At the r2SCAN+rVV10 on rescaled PBEsol geometries level, the (5 4 -3) surface of MoSi2 (C11b structure, unreconstructed, vicinal to (110)) (remark: not checked against measurements) shows a specific surface energy of 2.73 J m-2. According to HSE06 on r2SCAN+rVV10 geometries, a Pbcn ZrO2 (100) slab in vacuum (6 cation layers) (5.0 × 5.6 × 5.2 Å cell setting, +3% equibiaxial strain, adsorbate-free) (remark: not checked against measurements; the Pbcn crystal isn't quite a minimum) has a specific surface energy (mean of both faces, relative to the equally strained crystal) of 1.64 J m-2, an E_rel (ref. bulk m-phase, P21/c, at zero strain) of 639.8 meV per cation and a vacuum-level difference ΔE_vac between the two sides (absolute value) of 0.00 eV. According to r2SCAN on r2SCAN+rVV10 geometries, an unsupported (100) thin film of I41/amd anatase TiO2 with a thickness of 9 metal-atom layers (uncovered surfaces) (remark: not checked against measurements) has a specific surface energy (mean of both faces) of 0.80 J m-2 and a vacuum-level difference ΔE_vac between the two sides (absolute value) of 0.01 eV. At the RPBE//rev-vdW-DF2 level, a (211)-oriented diplatinum silicide surface [No. 139] (outer planes as cut: Si/Pt/Pt/Si at depths of 0.0/0.4/1.3/1.7 Å, axes: 4.0 × 4.0 × 6.0 Å) (remark: not checked against measurements) shows a specific surface energy (at mid-range chemical potentials) of 1.47 J m-2.